DFT results

AcPtBi (space group Pnma)
functional: the relaxation of a second structure type (r²SCAN)
DFT bandgap difference (half-Heusler minus original structure): 0.00 eV
volume change on transformation to the half-Heusler structure: 5.0 %